Calculations on Ag2 Cl6 Rb1 Y1 (R3) with r2SCAN+rVV10 yield an E_hull of 51 meV/atom, an E_coh per atom of 3.73 eV/atom and a theoretical density of 3.68 g/cm3.
With r2SCAN, we obtain for Y2Ni3PdP4 (P-4m2) a cell volume per atom of 15 Å^3/atom.
Calculations on Cl1 H1 Li2 O1 (Pnma) with r2SCAN yield a stiffness matrix element C11 of 32.3 GPa, a stiffness matrix element C12 of 7.2 GPa, a stiffness matrix element C13 of 25.0 GPa, a stiffness matrix element C22 of 61.3 GPa, a stiffness matrix element C23 of 11.2 GPa and a stiffness matrix element C33 of 34.2 GPa.
Calculations on Ag2 Br6 K1 Mn1 (P1) with r2SCAN+U+rVV10 yield an E_hull of 51 meV/atom and a theoretical density of 4.23 g/cm3.
Calculations on Ba1 Ga4 Pt2 (Immm) with r2SCAN yield a ΔHf of -0.7 eV/atom.
Calculations on Cd1 Cl6 Fe1 K2 (P-1) with r2SCAN+U+rVV10 shifted to the HSE06 gap yield a static index of refraction (electronic only) of 1.79, an ion-clamped dielectric constant of 3.19, a real part of the complex refractive index at 589 nm of 1.82, an optical birefringence (λ → ∞) of 0.011, a 589 nm birefringence of 0.013 and an Abbe no. of 30.
Calculations on Co1 Sn1 Y1 (C2/m) with r2SCAN yield a Co-site μ_spin magnitude (incl. SOC) of 0.67 μ_B.
Calculations on F1 La1 O3 Se1 (P21/c) with r2SCAN yield a B/G ratio of 2.00, a P-wave velocity VP of 4.21 km/s, a sound velocity vT (shear mode) of 2.31 km/s, an average elastic wave velocity vm of 2.57 km/s, a T_Debye of 308 K and a minimum lattice thermal conductivity κ_min of 0.79 W/m-K.
Calculations on Bi2 Li3 S6 Sc1 (C2/m) with r2SCAN yield a 6s-projected electron count per Bi site in the occupied bands of 2.0, a centroid of the occupied Bi 6s PDOS (E_VBM = 0) of -9.93 eV, a 6p-projected electron count per Bi site in the occupied bands of 2.1, a 3d-projected electron count per Sc site in the occupied bands of 1.6, a 3p-projected electron count per S site in the occupied bands of 4.9 and a centroid of the occupied S 3p PDOS (E_VBM = 0) of -2.42 eV.
With r2SCAN, we obtain for LiSr4Tl3 (R-3m) a Li-site μ_spin magnitude (incl. SOC) of 0.14 μ_B, a Tl-site μ_spin magnitude (incl. SOC) of 0.12 μ_B and a total spin moment M_spin with spin–orbit coupling (SOC) of 0.06 μB per formula unit.
Calculations on Al1 Ta1 Zr2 (P4/mmm) with r2SCAN yield a ratio of absorption cross-section to particle volume for a small sphere suspended in water at wavelengths of 400 to 700 nm of 12 μm²/μm³ and a ratio of absorption cross-section to particle volume for a small sphere suspended in water at wavelengths of 700 to 1350 nm of 5.7 μm²/μm³.
Calculations on Ba1 Br8 Ca2 Sn1 (P2/m) with r2SCAN+rVV10 yield a ΔHf of -1.9 eV/atom.